Calculated properties

| Crystal | Symmetry | Functional | Result |
|---|---|---|---|
| tetragonal PdCuZnAl | P4mm | r2SCAN | Pd-site Vzz 0.82 ×10²¹ V/m²; Pd quadrupolar asymmetry parameter ηQ 0.00; abs(CQ) for Pd 13.1 MHz; highest Pd NQR frequency 3.92 MHz; Cu-site Vzz -0.93 ×10²¹ V/m²; Cu quadrupolar asymmetry parameter ηQ 0.00 |
| orthorhombic ordered Ta0.5Nb0.5Pd3 | Pmm2 | r2SCAN | Ta-site Vzz 12.5 ×10²¹ V/m²; Ta quadrupolar asymmetry parameter ηQ 0.11; abs(CQ) for Ta 955 MHz; highest Ta NQR frequency 204 MHz; Nb-site Vzz 5.41 ×10²¹ V/m²; Nb quadrupolar asymmetry parameter ηQ 0.13 |
| orthorhombic Sr2TeO5 | Cmcm | r2SCAN | Sr-site Vzz -6.55 ×10²¹ V/m²; Sr quadrupolar asymmetry parameter ηQ 0.67; abs(CQ) for Sr 48.3 MHz; highest Sr NQR frequency 7.75 MHz; Te-site Vzz 25.5 ×10²¹ V/m²; Te quadrupolar asymmetry parameter ηQ 0.10 |
| Y3ScZn2 | Pmc21 | r2SCAN | Sc-site Vzz -0.91 ×10²¹ V/m²; Sc quadrupolar asymmetry parameter ηQ 0.51; abs(CQ) for Sc 4.85 MHz; highest Sc NQR frequency 1.01 MHz |